DFT results

| Compound | Theory | Longest C-F distance [Å] |
|---|---|---|
| gaseous CF3C(O)CCOH | PBE0-D3(BJ) | 1.34 |